Au5Ag2In3 (001) (space group C2/c), t_film = 10.3 Å | r2SCAN | near-Fermi-level density of states (DOS, window half-width ≈ 0.2 eV): 0.290 states/eV per atom
Co8Ga (001) (space group I4/mmm), t_film = 3.5 Å | HSE06 (remark: doubtful: the cells may be in different spin or electronic states, so their differences needn't come from the stated change) | near-Fermi-level density of states (DOS, window half-width ≈ 0.2 eV): 0.108 states/eV per atom | spin polarization around the Fermi energy: 99.43 % | largest local magnetic moment (spin contribution): 2.121 μ_B